Task: estimate the MACE-MPA-0 (machine-learned potential) result for AlGaZn2Ca(100) (Imm2, orthorhombic) (8.1 Å film).
Answer: γ_surf 0.90 J/m^2